Task: estimate the HSE06-D3(BJ)//r2SCAN+rVV10 result for an inhibitor layer of 1,2,4-triazole (bound by triazole + NH2* → C2H2N3* + NH3) on a-Si3N4 with 4.3 NH2/nm² and 4.3 NH/nm² (1.16 nm² cell) (remark: r2SCAN+rVV10 missed its lab check on layers' densities and losses; one patch of a glass that a learned potential made; the slab has a lower form; this layer may not form).
Answer: number of molecules per unit area at saturation (until sites run out or further molecules gain over 0.6 eV less than the first) 3.4 molecules per nm²

Q: What does r2SCAN+rVV10 give for an inhibitor layer of diethyl disulfide (bound by Et2S2 → 2 C2H5S*) on clean W(110) (1.48 nm² cell) (remark: this method missed its lab check on layers' densities and losses)?
A: The number of molecules per unit area at saturation (until sites run out or further molecules gain over 2.1 eV less than the first) is 2.7 molecules per nm².

Q: What does HSE06-D3(BJ)//r2SCAN+rVV10 give for an inhibitor layer of trimethoxy(propyl)silane (bound by Si(nPr)(OMe)3 + H* → SiC5H13O2* + CH4O) on methylated a-SiO2 (SiOCH model) with 2.8 Si-CH3 and 1.4 OH per nm² (1.45 nm² cell) (remark: r2SCAN+rVV10 missed its lab check on layers' densities and losses; another form might fill its gaps; one patch of a glass that a learned potential made; the slab may have a lower form; this layer may not form)?
A: The number of molecules per unit area at saturation (until sites run out or further molecules gain over 0.6 eV less than the first) is 0.7 molecules per nm².

Task: estimate the HSE06-D3(BJ)//r2SCAN+rVV10 result for an inhibitor layer of trimethoxy(phenyl)silane (bound by SiPh(OMe)3 + H* → SiC8H11O2* + CH4O) on OH-terminated amorphous HfO2 (6.7 OH nm⁻²) (1.19 nm² cell) (remark: r2SCAN+rVV10 missed its lab check on layers' densities and losses; one patch of a glass that a learned potential made; sensitive to the site).
Answer: number of molecules per unit area at saturation (until sites run out or further molecules gain over 1.1 eV less than the first) 2.5 molecules per nm²

Task: estimate the HSE06-D3(BJ)//r2SCAN+rVV10 result for an inhibitor layer of phenol (bound by phenol + OH* → C6H5O* + H2O) on OH-terminated amorphous Al2O3 (7.2 OH nm⁻²) (1.11 nm² cell) (remark: r2SCAN+rVV10 missed its lab check on layers' densities and losses; one patch of a glass that a learned potential made; the slab has a lower form).
Answer: number of molecules per unit area at saturation (until sites run out or further molecules gain over 0.7 eV less than the first) 3.6 molecules per nm²

Q: What does optB88-vdW//r2SCAN+rVV10 give for an inhibitor layer of thiophene (bound by thiophene → C4H3S* + ½ H2) on clean Cu(111) (1.48 nm² cell) (remark: r2SCAN+rVV10 missed its lab check on layers' densities and losses; the full layer is unfavourable at 200 °C and 100 Pa)?
A: The number of molecules per unit area at saturation (until sites run out or further molecules gain over 0.5 eV less than the first) is 4.7 molecules per nm².

Q: What does r2SCAN+rVV10 give for an inhibitor layer of acetylacetone (enol) (bound by Hacac + OH* → C5H7O2* + H2O) on amorphous TiO2 with 4.1 OH per nm² (1.46 nm² cell) (remark: this method missed its lab check on layers' densities and losses; one patch of a glass that a learned potential made; sensitive to the site)?
A: The number of molecules per unit area at saturation (until sites run out or further molecules gain over 1.0 eV less than the first) is 2.0 molecules per nm².

Q: What does rev-vdW-DF2//r2SCAN+rVV10 give for an inhibitor layer of diethyl sulfide (bound by Et2S → C2H5S* + C2H5*) on clean TiN(100) surface (1.78 nm² cell) (remark: r2SCAN+rVV10 missed its lab check on layers' densities and losses)?
A: The number of molecules per unit area at saturation (until sites run out or further molecules gain over 0.5 eV less than the first) is 2.2 molecules per nm².